Simulation summary

According to r²SCAN + spin-orbit coupling, electrons in the conduction band of ordered Ba0.75Ca0.25Se (space group Cmmm) has an absolute Seebeck coefficient S(T = 600 K) at doping level N = 1e+18 cm⁻³ of -582 uV/K, an absolute Seebeck coefficient S(T = 600 K) at doping level N = 1e+19 cm⁻³ of -385 uV/K, an absolute Seebeck coefficient S(T = 600 K) at doping level N = 1e+20 cm⁻³ of -200 uV/K and an absolute Seebeck coefficient S(T = 600 K) at doping level N = 1e+21 cm⁻³ of -64 uV/K.
At the r²SCAN + spin-orbit coupling level, electrons in the conduction band of Y2(CN2)3 (space group R-3c) shows an absolute Seebeck coefficient S(T = 600 K) at doping level N = 1e+18 cm⁻³ of -759 uV/K, an absolute Seebeck coefficient S(T = 600 K) at doping level N = 1e+19 cm⁻³ of -560 uV/K, an absolute Seebeck coefficient S(T = 600 K) at doping level N = 1e+20 cm⁻³ of -363 uV/K and an absolute Seebeck coefficient S(T = 600 K) at doping level N = 1e+21 cm⁻³ of -170 uV/K.
At the r²SCAN + spin-orbit coupling level, holes in the valence band of C2H6Ag2N12 (space group C2/c) (remark: The undoped crystal's own electrons and holes change the coefficient by 10 μV/K or more up to 10¹⁸ per cm³ at 600 K and up to 10¹⁹ at 900 K, and the second set's often at heavier doping and lower temperature too. Those values hang on the gap, and on giving electrons and holes the same relaxation time. r2SCAN usually makes a gap too narrow. HSE06 gives these bands a gap of 1.70 eV) shows an absolute Seebeck coefficient S(T = 600 K) at doping level N = 1e+18 cm⁻³ of 621 uV/K, an absolute Seebeck coefficient S(T = 600 K) at doping level N = 1e+19 cm⁻³ of 446 uV/K, an absolute Seebeck coefficient S(T = 600 K) at doping level N = 1e+20 cm⁻³ of 252 uV/K and an absolute Seebeck coefficient S(T = 600 K) at doping level N = 1e+21 cm⁻³ of 94 uV/K.
According to HSE06 + spin-orbit coupling, electrons in the conduction band of spinel Mg2GeO4 has an absolute Seebeck coefficient S(T = 600 K) at doping level N = 1e+18 cm⁻³ of -447 uV/K, an absolute Seebeck coefficient S(T = 600 K) at doping level N = 1e+19 cm⁻³ of -254 uV/K and an absolute Seebeck coefficient S(T = 600 K) at doping level N = 1e+20 cm⁻³ of -94 uV/K.
At the r²SCAN + spin-orbit coupling level, electrons in the conduction band of SrTe3O8 (space group P42/m) shows an absolute Seebeck coefficient S(T = 600 K) at doping level N = 1e+18 cm⁻³ of -641 uV/K, an absolute Seebeck coefficient S(T = 600 K) at doping level N = 1e+19 cm⁻³ of -444 uV/K, an absolute Seebeck coefficient S(T = 600 K) at doping level N = 1e+20 cm⁻³ of -252 uV/K and an absolute Seebeck coefficient S(T = 600 K) at doping level N = 1e+21 cm⁻³ of -99 uV/K.
According to HSE06 + spin-orbit coupling, holes in YCu3S3 (space group P-31m) has an absolute Seebeck coefficient S(T = 600 K) at doping level N = 1e+18 cm⁻³ of 617 uV/K, an absolute Seebeck coefficient S(T = 600 K) at doping level N = 1e+19 cm⁻³ of 420 uV/K, an absolute Seebeck coefficient S(T = 600 K) at doping level N = 1e+20 cm⁻³ of 237 uV/K and an absolute Seebeck coefficient S(T = 600 K) at doping level N = 1e+21 cm⁻³ of 108 uV/K.
According to HSE06 + spin-orbit coupling, electrons in the conduction band of ZnAlON (space group Pmc21) has an absolute Seebeck coefficient S(T = 600 K) at doping level N = 1e+18 cm⁻³ of -424 uV/K, an absolute Seebeck coefficient S(T = 600 K) at doping level N = 1e+19 cm⁻³ of -231 uV/K and an absolute Seebeck coefficient S(T = 600 K) at doping level N = 1e+20 cm⁻³ of -80 uV/K.
At the HSE06 + spin-orbit coupling level, holes in Mg3ZnTe4 (space group P-43m) shows an absolute Seebeck coefficient S(T = 600 K) at doping level N = 1e+18 cm⁻³ of 617 uV/K, an absolute Seebeck coefficient S(T = 600 K) at doping level N = 1e+19 cm⁻³ of 420 uV/K, an absolute Seebeck coefficient S(T = 600 K) at doping level N = 1e+20 cm⁻³ of 229 uV/K and an absolute Seebeck coefficient S(T = 600 K) at doping level N = 1e+21 cm⁻³ of 85 uV/K.
According to HSE06 + spin-orbit coupling, electrons in the conduction band of lanthanum scandium rhodium oxide (La2ScRhO6) (space group P21/c) has an absolute Seebeck coefficient S(T = 600 K) at doping level N = 1e+18 cm⁻³ of -734 uV/K, an absolute Seebeck coefficient S(T = 600 K) at doping level N = 1e+19 cm⁻³ of -536 uV/K, an absolute Seebeck coefficient S(T = 600 K) at doping level N = 1e+20 cm⁻³ of -341 uV/K and an absolute Seebeck coefficient S(T = 600 K) at doping level N = 1e+21 cm⁻³ of -158 uV/K.
According to r²SCAN + spin-orbit coupling, electrons in the conduction band of barium zinc bismuth oxide (Ba2Zn2Bi2O) (space group P63/mmc) (remark: The undoped crystal's own electrons and holes change the coefficient by 10 μV/K or more up to 10¹⁸ per cm³ at 300 K, up to 10¹⁹ at 600 K and up to 10¹⁹ at 900 K, and the second set's often at heavier doping and lower temperature too. Those values hang on the gap, and on giving electrons and holes the same relaxation time. r2SCAN can close a real gap. HSE06 gives these bands a gap of 0.02 eV) has an absolute Seebeck coefficient S(T = 600 K) at doping level N = 1e+18 cm⁻³ of -74 uV/K, an absolute Seebeck coefficient S(T = 600 K) at doping level N = 1e+19 cm⁻³ of -172 uV/K and an absolute Seebeck coefficient S(T = 600 K) at doping level N = 1e+20 cm⁻³ of -136 uV/K.
At the r²SCAN + spin-orbit coupling level, holes in La3AlS6 (space group Cmc21) shows an absolute Seebeck coefficient S(T = 600 K) at doping level N = 1e+18 cm⁻³ of 656 uV/K, an absolute Seebeck coefficient S(T = 600 K) at doping level N = 1e+19 cm⁻³ of 458 uV/K, an absolute Seebeck coefficient S(T = 600 K) at doping level N = 1e+20 cm⁻³ of 262 uV/K and an absolute Seebeck coefficient S(T = 600 K) at doping level N = 1e+21 cm⁻³ of 85 uV/K.
According to HSE06 + spin-orbit coupling, holes in the valence band of Ag2CdSiS4 (space group I-42m) has an absolute Seebeck coefficient S(T = 600 K) at doping level N = 1e+18 cm⁻³ of 669 uV/K, an absolute Seebeck coefficient S(T = 600 K) at doping level N = 1e+19 cm⁻³ of 471 uV/K, an absolute Seebeck coefficient S(T = 600 K) at doping level N = 1e+20 cm⁻³ of 275 uV/K and an absolute Seebeck coefficient S(T = 600 K) at doping level N = 1e+21 cm⁻³ of 115 uV/K.
At the r²SCAN + spin-orbit coupling level, holes in the valence band of Fe2P-type Pd2Ge (remark: The undoped crystal's own electrons and holes change the coefficient by 10 μV/K or more up to 10²¹ per cm³ at 300 K, up to 10²¹ at 600 K and up to 10²¹ at 900 K, and the second set's often at heavier doping and lower temperature too. Those values hang on the overlap, and on giving electrons and holes the same relaxation time. HSE06 gives these bands no gap) shows an absolute Seebeck coefficient S(T = 600 K) at doping level N = 1e+18 cm⁻³ of 6 uV/K, an absolute Seebeck coefficient S(T = 600 K) at doping level N = 1e+19 cm⁻³ of 7 uV/K, an absolute Seebeck coefficient S(T = 600 K) at doping level N = 1e+20 cm⁻³ of 7 uV/K and an absolute Seebeck coefficient S(T = 600 K) at doping level N = 1e+21 cm⁻³ of 7 uV/K.
At the r²SCAN + spin-orbit coupling level, holes in the valence band of silver titanium vanadium oxide (AgTiVO5) (space group C2/c) (remark: The undoped crystal's own electrons and holes change the coefficient by 10 μV/K or more up to 10¹⁸ per cm³ at 900 K, and the second set's often at heavier doping and lower temperature too. Those values hang on the gap, and on giving electrons and holes the same relaxation time. r2SCAN usually makes a gap too narrow. HSE06 gives these bands a gap of 2.74 eV; The holes are so heavy that they may hop rather than move in bands, which the calculation assumes) shows an absolute Seebeck coefficient S(T = 600 K) at doping level N = 1e+18 cm⁻³ of 804 uV/K, an absolute Seebeck coefficient S(T = 600 K) at doping level N = 1e+19 cm⁻³ of 606 uV/K, an absolute Seebeck coefficient S(T = 600 K) at doping level N = 1e+20 cm⁻³ of 407 uV/K and an absolute Seebeck coefficient S(T = 600 K) at doping level N = 1e+21 cm⁻³ of 204 uV/K.
At the HSE06 + spin-orbit coupling level, holes in the valence band of gallium aluminum sulfide (GaAlS3) (space group Cc) shows an absolute Seebeck coefficient S(T = 600 K) at doping level N = 1e+18 cm⁻³ of 716 uV/K, an absolute Seebeck coefficient S(T = 600 K) at doping level N = 1e+19 cm⁻³ of 517 uV/K, an absolute Seebeck coefficient S(T = 600 K) at doping level N = 1e+20 cm⁻³ of 320 uV/K and an absolute Seebeck coefficient S(T = 600 K) at doping level N = 1e+21 cm⁻³ of 135 uV/K.
At the r²SCAN + spin-orbit coupling level, holes in LaGaO3 (space group Pm-3m) shows an absolute Seebeck coefficient S(T = 600 K) at doping level N = 1e+18 cm⁻³ of 912 uV/K, an absolute Seebeck coefficient S(T = 600 K) at doping level N = 1e+19 cm⁻³ of 714 uV/K, an absolute Seebeck coefficient S(T = 600 K) at doping level N = 1e+20 cm⁻³ of 515 uV/K and an absolute Seebeck coefficient S(T = 600 K) at doping level N = 1e+21 cm⁻³ of 317 uV/K.